Simulation summary

Task: estimate the PBEsol ΔSCF on r2SCAN+rVV10 geometries result for a surface W atom (bonded to H and 10 W, and to N of the adsorbate; 0.1 Å above the adsorbate-free surface's top heavy atom) beside the adsorbed product of the step N2H4 → NHNH2* + H* (N2H4 dissociates at a bond to H) on pristine W(110) (coverage = 0.88/nm2) (remark: its lab check passed, but had no case like this; the product may have lower forms).
Answer: W 4f7/2 binding energy (referenced to the Fermi level, calibrated to one measured line) 31.36 eV and W 4f7/2 BE shift from the substrate signal -0.03 eV